Simulation summary

At the LAK on r2SCAN geometries level, an O atom (neighbours Ga at 1.89 Å (which has 4 O), In at 2.15 Å (6 O), In at 2.30 Å (5 O), In at 2.37 Å (4 O); 2.45 Å from the defect) at interstitial H (charge -1; as H on metal; nearest metals In at 1.9 Å, In at 1.9 Å, Zn at 2.9 Å, Ga at 3.1 Å and Zn at 3.7 Å) in amorphous InGaZnO4 (cooled at 270 K/ps) (remark: such values missed their lab check; a learned potential made the glass; usually not the lowest form at this charge) shows a ¹⁷O NMR quadrupolar coupling parameter C_Q of -1.56 MHz and an electric-field-gradient (EFG) asymmetry η of 0.85.